Simulation summary

Task: estimate the r²SCAN result for Ge-doped GaP (F-43m, 7.7×10²⁰ cm⁻³, 3.12% of Ga sites substituted) (periodically repeated neutral impurity with -43m point symmetry, at the pure host's r2SCAN lattice constants) (remark: not checked against measurements).
Answer: ⟨dNN⟩ around Ge 2.386 angstrom, Ge off-centering distance 0.00 angstrom and avg. NN bond length of the replaced host atom (undoped) 2.361 angstrom